## Cs$_{5}$NiAs$_{2}$ in P$\bar{3}$m1
r2SCAN results
density ρ: 3.58 g/cc
energy above the convex hull of competing phases: 40 meV atom⁻¹
cohesive energy per atom: 2.09 eV per atom
density of states at the Fermi level: 0.35 per eV per atom

## Ba$_{7}$SiO$_{4}$(BO$_{3}$)$_{3}$Br in P6$_{3}$mc
HSE06 results
computed min. direct gap: 6.07 eV

## NbAs in Pmmn
PBEsol results
rigidity modulus: 99 GPa
modulus of elasticity in tension: 250 GPa

## Sr$_{2}$CaAl$_{2}$N$_{4}$ in C2/c
r2SCAN results
volume per atom: 14.5 Å³ per atom

## Tl$_{3}$AsO$_{4}$ in P6$_{3}$
HSEsol results
computed min. direct gap: 3.49 eV
computed SOC-corrected band gap: 3.19 eV
density ρ: 7.35 g/cc

## Pd2Ir3Te9 in Cmcm, (001) surface
RPBE results
DFT-RPBE CO adsorption energy: -0.53 eV
DFT-RPBE COOH adsorption energy: 0.03 eV
DFT-RPBE adsorption energy of CO relative to that of COOH: -0.56 eV

## Hf$_{5}$TaN$_{6}$ in C2/m
r2SCAN results
rigidity modulus: 155 GPa
modulus of elasticity in tension: 394 GPa

## Ti11IrO24 in Pmmm
r2SCAN+U results
volume per atom: 10.5 Å³ per atom